compound & space group & case & functional & remark & result \\
\hline
Pd2PtAl & P4/mmm, No. 123 & - & PBEsol & without LO-TO splitting & highest zone-center phonon 337 cm⁻¹ \\
HfPS & P4/nmm, No. 129 & - & r2SCAN & - & formation energy -1.31 eV per atom \\
KBC & P-6m2, No. 187 & - & PET-OMAD-S (machine-learned potential) & - & volume 11.3 Å³ per atom \\
ordered In0.75Al0.25P0.75As0.25 & Amm2, No. 38 & - & r2SCAN & - & volume 25.0 Å³ per atom \\
ordered CdSnAsP0.5Sb0.5 & C2, No. 5 & - & HSE12 & - & calculated band gap 0.57 eV \\
ordered AlP0.5Sb0.5 & R3m, No. 160 & - & PBEsol on HSE06 bands + SOC & - & electron mobility at 300 K (mean over directions) 917.4 cm²/(V s); electron mobility at 300 K (in the basal plane) 1017 cm²/(V s); electron mobility at 300 K (along c) 718.3 cm²/(V s); electron mobility at 300 K (in the strained plane, on average) 1017 cm²/(V s); electron mobility at 300 K (normal to the strained plane) 718.3 cm²/(V s) \\
V5Ge & Cmmm, No. 65 & - & PBEsol & - & formation energy -0.21 eV per atom \\
ordered ZnGePSb0.5As0.5 & P1, No. 1 & - & TASK & - & calculated smallest direct gap 1.276 eV \\
YbNi4Zn & F-43m & - & HSEsol & doubtful & magnetic moment 0.23 μB per atom \\
ScRhNiIn & F-43m, No. 216 & - & LAK & - & volume 16.7 Å³ per atom \\
LiCaAs & P4/nmm, No. 129 & - & r2SCAN & - & electron effective mass 0.23 electron masses \\
BeHgMg2Se4 & R3m, No. 160 & - & r2SCAN+D4 & - & calculated smallest direct gap 1.250 eV \\
ScCuSi & P-62m & - & HSE06 & doubtful: it includes the strain energy of another functional's geometry & formation energy -0.72 eV per atom \\
MgGe2O5 & Cmcm, No. 63 & - & HSE06 & doubtful & hole mass (harmonic mean over directions) 1.250 m_e \\
Sn13C & I-4m2, No. 119 & - & vdW-DF2 & - & density of states within about 0.4 eV of the Fermi level 0.292 states/eV per atom \\
SrPdSb & P63/mmc, No. 194 & - & PET-OMAD-S (machine-learned potential) & - & elastic constant C44 23.04 GPa; Poisson's ratio (Hill average) 0.345; longitudinal speed of sound in a polycrystal 3.557 km/s; transverse speed of sound in a polycrystal 1.730 km/s; elastic Debye temperature 193.9 K \\
Ba2BiNbO6 & R-3 & +1% biaxial strain in the (0001) plane & r2SCAN+D3(BJ)-ATM & without LO-TO splitting & highest zone-center phonon 746 cm⁻¹ \\
antiperovskite La3CSn & - & - & PBEsol & - & formation energy -0.50 eV per atom \\
Al5PBi2Sb2 & R3m & - & LDA & - & volume 28.0 Å³ per atom \\
Li9NTe3 & Pm-3m & - & DSH & - & calculated band gap 3.16 eV \\
Hf2ScN & P63/mmc, No. 194 & +2.4% axial strain along [11-20] at fixed cross-section & r2SCAN & - & lowest optical phonon at the zone centre (negative if imaginary) 39.38 cm⁻¹ \\
RbHgInF6 & P312, No. 149 & - & N12 & - & electron effective mass 0.81 electron masses \\
B4P2AsSb & P-4m2, No. 115 & - & PBEsol & - & bulk modulus 143 GPa \\
Na2TlInF6 & R3, No. 146 & +4.5% shear, axes [0001] and [11-20] & CAM-B3LYP & - & calculated smallest direct gap 8.447 eV \\